Computed values

Q: What does transition-state theory on ωB97M-V//r²SCAN+rVV10 give for tricarbonyl(trimethylenemethane)ruthenium adsorbed on a full inhibitor layer of 1,3-dimethylimidazol-2-ylidene (bound by IMe + H* → C5H9N2*; 0.7 per nm²) on OH-terminated amorphous SiO<sub>2</sub> (4.1 OH nm⁻²) (1.45 nm² periodic slab, gas held at 10 Pa) (remark: not checked against measurements; one patch of a glass that a learned potential made; the slab has a lower form; with estimated vibrations)?
A: The common logarithm of the fraction of sites occupied by the intact molecule at equilibrium at 250 °C, disregarding reactions is -7.3.

Q: What does transition-state theory on HSE06-D3(BJ)//r²SCAN+rVV10 give for Mo(CO)6 adsorbed on a full inhibitor layer of hexafluoroacetylacetone (enol) (bound by Hhfac + OH* → C5HO2F6* + H2O; 2.7 per nm²), less one molecule per cell, on OH-terminated amorphous Al<sub>2</sub>O<sub>3</sub> (7.2 OH nm⁻²) (1.11 nm² periodic slab, gas held at 10 Pa) (remark: not checked against measurements; one patch of a glass that a learned potential made; the slab has a lower form; with estimated vibrations)?
A: The common logarithm of the fraction of sites occupied by the intact molecule at equilibrium at 250 °C, disregarding reactions is -9.6.

Q: What does transition-state theory on r²SCAN+rVV10 give for H2 adsorbed on a full inhibitor layer of aniline (bound by aniline → C6H6N* + ½ H2; 4.5 per nm²) on pristine (100) surface of TiN (1.78 nm² periodic slab, gas held at 10 Pa) (remark: this method missed its lab check on layers' densities and losses)?
A: The common logarithm of the fraction of sites occupied by the intact molecule at equilibrium at 250 °C, disregarding reactions is -8.0.

Task: estimate the transition-state theory on r²SCAN+rVV10 result for tetrakis(ethylmethylamido)hafnium adsorbed on a full inhibitor layer of butanethiol (bound by BuSH → C4H9* + S* + ½ H2; 2.7 per nm²) on bare W(110) surface (1.48 nm² periodic slab, gas held at 10 Pa) (remark: not checked against measurements; with estimated vibrations).
Answer: common logarithm of the fraction of sites occupied by the intact molecule at equilibrium at 250 °C, disregarding reactions -6.9

Task: estimate the transition-state theory on r²SCAN+rVV10 result for pentakis(dimethylamido)tantalum adsorbed on a full inhibitor layer of butanethiol (bound by BuSH → C4H9S* + ½ H2; 5.7 per nm²) on bare Ru(0001) surface (1.57 nm² periodic slab, gas held at 10 Pa) (remark: not checked against measurements; with estimated vibrations).
Answer: common logarithm of the fraction of sites occupied by the intact molecule at equilibrium at 250 °C, disregarding reactions -10.0

Task: estimate the transition-state theory on HSE06-D3(BJ)//r²SCAN+rVV10 result for bis(cyclopentadienyl)dimethylhafnium adsorbed on a full inhibitor layer of aniline (bound by aniline + OH* → C6H6N* + H2O; 4.2 per nm²) on OH-terminated amorphous HfO<sub>2</sub> (6.7 OH nm⁻²) (1.19 nm² periodic slab, gas held at 10 Pa) (remark: not checked against measurements; one patch of a glass that a learned potential made; with estimated vibrations).
Answer: common logarithm of the fraction of sites occupied by the intact molecule at equilibrium at 250 °C, disregarding reactions -7.9

Q: What does transition-state theory on r²SCAN+rVV10 give for MoO2Br2 adsorbed on a full inhibitor layer of acetic acid (bound by AcOH + NH2* → C2H3O2* + NH3; 4.3 per nm²), less one molecule per cell, on a-Si<sub>3</sub>N<sub>4</sub> with 4.3 NH<sub>2</sub>/nm² and 4.3 NH/nm² (1.16 nm² periodic slab, gas held at 10 Pa) (remark: not checked against measurements; one patch of a glass that a learned potential made; the slab has a lower form; with estimated vibrations)?
A: The common logarithm of the fraction of sites occupied by the intact molecule at equilibrium at 400 °C, disregarding reactions is -3.7.

Q: What does transition-state theory on rev-vdW-DF2//r²SCAN+rVV10 give for butyl(dimethylamino)dimethylsilane adsorbed on bare Cu(111) surface (1.48 nm² periodic slab, gas held at 10 Pa) (remark: this method missed its lab check on desorption)?
A: The common logarithm of the fraction of sites occupied by the intact molecule at equilibrium at 250 °C, disregarding reactions is -6.4.